DFT results

Nb2VO3 in No. 123
functional: r2SCAN meta-GGA
mass per unit volume: 6.64 g/cm3
formation energy with respect to competing phases: 39 meV atom⁻¹
cohesive energy (E_coh): 6.54 eV atom⁻¹
DOS at the Fermi level: 0.41 per eV per atom

MnFe3B2 in No. 38
functional: r2SCAN meta-GGA
site magnetic moment (max.): 2.73 μB
μ_0M_s: 1.93 T
absolute spin polarisation at the Fermi level: 5 %
energy of the lowest non-ferromagnetic order relative to the ferromagnetic state: 41 meV per magnetic atom

NaInSnSb in No. 166, start: HSE06
functional: G0W0 from HSE06 with spin-orbit coupling
classification margin from one-shot GW: 0.21 eV
E_inv (G0W0, negative for inverted bands): -0.21 eV
lasting inversion energy from one-shot GW: -0.21 eV

Y3GeTaCl5 in No. 1
functional: r2SCAN+rVV10
remark: the magnetic order is undecided
site magnetic moment (max.): 0.17 μB
μ_0M_s: 0.00 T
absolute spin polarisation at the Fermi level: 7 %